DFT results

Ca2BaTe3 in P-3m1 / r2SCAN / energy of formation -2.0 eV per atom